Task: estimate the HSE result for Ru_ad on free-standing ML 2H-MoS₂ (remark: such sites, shapes and spins missed their lab check).
Answer: height of the Ru atom above the sheet's outer atomic plane (charge 0) 1.22 Å, Bader charge of the Ru atom (charge 0) 0.37 e, net spin moment (charge -1) 1 μB, distance from the Ru atom to its nearest neighbour, S (charge -1) 2.17 Å, height of the Ru atom above the sheet's outer atomic plane (charge -1) 1.13 Å and Bader charge of the Ru atom (charge -1) 0.24 e